Simulation summary

According to PET-OMAD-S (machine-learned potential), CdPtY<sub>2</sub> [Fm-3m] has a longitudinal speed of sound in a polycrystal of 3.856 km/s, a transverse speed of sound in a polycrystal of 1.932 km/s and an elastic Debye temperature of 229.5 K.
According to HSE06+BSE, Y2Tl2SSe3 [P3m1] has a refractive index at 589 nm with excitons of 3.209.